Simulation summary

Formula & Case & Method & Remark & ¹¹⁵In C_Q [MHz] \\
\hline
low-density a-InGaZnO$_{4}$ model with ρ = 4.75 g·cm⁻³ & In atom (bonded to 5 O and 1 H; to 5 O without the defect; 2.04 Å from the defect) at an O vacancy holding two H (charge 0; as two H on metals; the missing O was bonded to 2 In and 1 Ga; nearest metals Ga at 1.7 Å, In at 2.0 Å, In at 2.4 Å, Ga at 3.3 Å and Zn at 3.8 Å) & LAK on r²SCAN geometries & such values missed their lab check, which had only other elements; a learned potential made the glass; the sign means little, as η is near 1 & 141 \\